Crystal & Symmetry & Case & Functional & Remark & Result \\
\hline
ZrTa2 & P63/mmc & - & r²SCAN+D3(BJ) & - & near-Fermi-level density of states (DOS, window half-width ≈ 0.4 eV) 1.390 states/eV per atom \\
BaCaMnTe3 & Cmcm & Bi substituting for Te (6-fold site), 1 in 18 & TM & not the ground state; doubtful & cell spin magnetic moment 1 μ_B; largest single-site spin moment (m$_{max}$) 4.200 μ_B \\
Ag$_{2}$Cu$_{3}$Al & - & (001) surface slab, ~13 Å thick, indexed on the ordered crystal's axes, outermost Ag replaced by Ni & PBEsol+DMFT & - & long-time d-shell moment in the paramagnet (maximum over sites) 0.216 μ_B; largest instantaneous d-shell magnetic moment 0.977 μ_B; mass enhancement m*/m 1.445 \\
orthorhombic Nb$_{2}$Ir$_{2}$GaBi & Fdd2 & Os substitutional on Ir (OsIr), 1/8 substitution & HSE06 & doubtful: it includes the strain energy of another functional's geometry & substitution energy E$_{sub}$ 1.9 eV \\